First-principles data

| formula | case | method | remark | saddle-point energy relative to the isolated reactants [eV] |
|---|---|---|---|---|
| amorphous SiO2 with 4.1 OH per nm² | reaction O-H* + Hf(NMe2)4 → O-Hf(NMe2)3* + HNMe2 (Hf(NMe2)4 = tetrakis(dimethylamido)hafnium) at a full inhibitor layer of butyltrihydroxysilane (bound by Si(nBu)(OH)3 + H* → SiC4H11O2* + H2O; 2.8 per nm²), less one molecule per cell,, 1.45 nm² cell | HSE06-D3(BJ)//r²SCAN+rVV10 | not checked against measurements; from a constrained structure, not a true saddle; one patch of a glass that a learned potential made; the slab has a lower form | -1.47 |